Simulation summary

Within r²SCAN, trigonal ordered ZnGa₀.₂₅Al₁.₇₅ (P-3m1, trigonal) is found to have a permittivity at 633 nm (ε1) of -45 and a permittivity at 633 nm (ε2) of 31. hexagonal LaAg₃Al₂ (P6/mmm, hexagonal) was studied in r²SCAN, where its field gradient Vzz (La) equals 2.14 ×10²¹ V/m², its field gradient's asymmetry (La) equals 0.00, its quadrupole coupling size (La) equals 10.7 MHz, its highest NQR line (La) equals 2.28 MHz, its field gradient Vzz (Al) equals -1.84 ×10²¹ V/m² and its field gradient's asymmetry (Al) equals 0.00. Within r²SCAN+rVV10, trigonal ordered K₀.₅Li₀.₅InI₄ (P-3, trigonal) is found to have a field gradient Vzz (K) of -0.031 ×10²¹ V/m², a field gradient's asymmetry (K) of 0.00, a quadrupole coupling size (K) of 0.045 MHz, a highest NQR line (K) of 0.022 MHz, a field gradient Vzz (Li) of 0.00 ×10²¹ V/m² and a field gradient Vzz (In) of -0.36 ×10²¹ V/m². Within r²SCAN, tetragonal Y₁₂Ru₃In₂ (I4/mmm, tetragonal) is found to have a net moment of 0.08 μB per atom. Within r²SCAN, tetragonal U₂N₂Po (I4/mmm, tetragonal) is found to have a states at Fermi level with spin-orbit coupling of 0.40 per eV per atom. cubic TiAuAl (F-43m, cubic) was studied in r²SCAN, where its mean electron mass equals 0.85 electron masses. monoclinic Ni₃Mo₂O₈(TeO₃) (C2/m, monoclinic) was studied in r²SCAN+U, where its gap slope with pressure equals -27.8 meV/GPa, its calculated gap slope with log volume equals 2.86 eV, its calculated least direct gap slope with log volume equals 3.14 eV, its log moment slope with log volume equals 0.00 and its hydrostatic bulk modulus equals 103 GPa. tetragonal CaCuNiF₆ (P4₂nm, tetragonal) was studied in r²SCAN+U, where its net moment equals 0.00 μB per atom.